BaYPt₂P₂ (barium yttrium platinum phosphide) (P3̄m1, no. 164) / revTPSS / density of electronic states g(E) within roughly 0.4 eV on either side of the Fermi level: 0.331 states/eV per atom
HgSb₂ (mercury antimonide) (P3̄m1, no. 164), Bi-on-Sb substitution (Bi_Sb), doped with 16.7% bismuth / DFT-PBEsol / density of electronic states g(E) within roughly 0.4 eV on either side of the Fermi level: 0.372 states/eV per atom
intermetallic Pt₈Al₂₁ (I4₁/a, no. 88), Co-on-Pt substitution (Co_Pt) (10-fold site), substituted fraction x = 1/16 / optB88-vdW / density of electronic states g(E) within roughly 0.4 eV on either side of the Fermi level: 0.216 states/eV per atom
CaMg2Rh (Pnma) / r²SCAN+SOC / density of electronic states g(E) within roughly 0.4 eV on either side of the Fermi level: 0.463 states/eV per atom
intermetallic ScTa₂Al₄ (I4/mmm, no. 139) / LAK / density of electronic states g(E) within roughly 0.4 eV on either side of the Fermi level: 0.395 states/eV per atom
Mo₆Ti₂CN₃ (C2, no. 5), neutral Mo vacancy (V_Mo) (next to 3 N), simulation box of 36 atoms / HISS / density of electronic states g(E) within roughly 0.4 eV on either side of the Fermi level: 0.351 states/eV per atom
Pt₅Se₆Te₄ (P3m1, no. 156), P-on-Se substitution (P_Se) (site 4 of 6), substituted fraction x = 1/18 / rVV10 / density of electronic states g(E) within roughly 0.4 eV on either side of the Fermi level: 0.333 states/eV per atom
Cu₂GeS₂Se (Imm2, no. 44), Sb-on-Ge substitution (Sb_Ge), substituted fraction x = 1/5 / N12 / density of electronic states g(E) within roughly 0.4 eV on either side of the Fermi level: 0.253 states/eV per atom